| Compound | Space group | Case | Functional | Remark | Highest zone-center phonon [cm⁻¹] |
|---|---|---|---|---|---|
| Al₃BN₂P₂ | #115 | +2.4% (001) biaxial strain | PBEsol | without LO-TO splitting | 692 |